First-principles data

Formula  Symmetry  System  Method  Remark  Result
ordered CuCl₀.₅Br₀.₅  P3m1  -  GFN1-xTB (tight binding)  without LO-TO splitting  highest-frequency Γ mode without LO–TO splitting 252 1/cm
AlInScN₃  P3m1  ε_[11̄00] = -3%, uniaxial  HSE06  -  computed energy band gap 2.79 eV
antiperovskite GaMn₃C  Pm3̄m  AFM, alternating (111) planes  PBE  -  computed energy band gap 0.00 eV
ZrHf₂SiO₈  C222  -  PBEsol  -  heat of formation -3.30 eV atom⁻¹
CeMg2Si2-type Pd₂BaAs₂  -  -  LAK  -  density of states N(E) averaged over approximately EF ± 0.2 eV 0.307 states/eV per atom
ordered K₂Se₀.₂₅S₀.₇₅  Pm3̄m  -  PBE  without LO-TO splitting  highest-frequency Γ mode without LO–TO splitting 170 1/cm
Sr2RuNbO6  P4/mmm  -  PBEsol  doubtful  net spin moment 0.07 μ_B/atom
TiTaSi₄  F222  P = 2.5 GPa  PET-OMat-S (machine-learned potential)  -  cell volume per atom 14.2 Å³ per atom